Computed values

compound & symmetry & system & functional & remark & result & lab value \\
\hline
NaFeO2 & P41212 & - & r2SCAN+U & - & heat of formation -1.79 eV atom⁻¹ & Na2Fe2O4 (phase not stated): formation enthalpy -1330.5 kJ/mol, or -1.7237 eV/atom (298 K) \\
FeSi-type OsSi & P213 & - & HSE & - & theoretical energy band gap 1.14 eV & band gap 0.34 eV (cubic) \\
Ba3SrCa2Mo2O12 & P-4m2 & (101) surface & r²SCAN & perhaps lowered by a distortion & surface energy per unit area 1.08 J/m^2 & - \\
Hf3Co4Si4 & Immm & - & r²SCAN & - & magnetic moment 0.17 μ_B/atom & - \\
GdAlO3 perovskite & Pnma & (120) surface & r²SCAN & - & surface energy per unit area 1.73 J/m^2 & - \\
pyrochlore La2Ti2O7 & Fd-3m & (111) surface & r²SCAN & may be polar & surface energy per unit area 1.14 J/m^2 & - \\
MoMnAs2 & P21/m & (102) surface & r²SCAN & - & surface energy per unit area 1.01 J/m^2 & - \\
V5Te4 & C2/m & - & r²SCAN & - & heat of formation -0.54 eV atom⁻¹ & - \\
Sc2S3 & Fddd & - & r²SCAN & - & heat of formation -2.20 eV atom⁻¹ & formation enthalpy -2.4284 eV/atom (298 K) \\
Ga8BiAs7 & F-43m & - & r2SCAN+rVV10 & - & D_calc 5.70 g/cm^3; ΔE vs. competing phases 37 meV/atom; E_coh 3.36 eV atom⁻¹ & - \\
LiPr4Sn8 & Pmm2 & - & r²SCAN & - & heat of formation -0.69 eV atom⁻¹ & - \\
Zr2FeCo3 & R-3m & - & revTPSS & - & D_calc 8.52 g/cm^3; N(E_F) 0.96 per eV per atom & - \\